Computed values

- Sr₂RuGa₆ (space group P3̄m1): DFT (r2SCAN) average Bader volume of Sr 18.3 Å^3, average Bader volume of Ru 22.9 Å^3, average Bader volume of Ga 20.6 Å^3
- Dy₄Bi₂S₉ (space group Pnma): DFT (r2SCAN) average Bader volume of Dy 15.7 Å^3, average Bader volume of Bi 21.2 Å^3, average Bader volume of S 25.6 Å^3